DFT-PBEsol gives hexagonal HfAuAl (space group P63/mmc) a density of states within about 0.2 eV of the Fermi energy of 0.797 states/eV per atom, a VRH shear modulus G of 56.42 GPa, a Hill-averaged Young's modulus of 149.5 GPa, a single-crystal elastic constant C11 of 255.2 GPa, a single-crystal elastic constant C12 of 97.11 GPa and a single-crystal elastic constant C13 of 121.5 GPa. PET-OMat-S (machine-learned potential) gives Sn3Ge2 (space group Imm2) (at 0.5 GPa) a cell volume per atom of 31.0 Å³ per atom.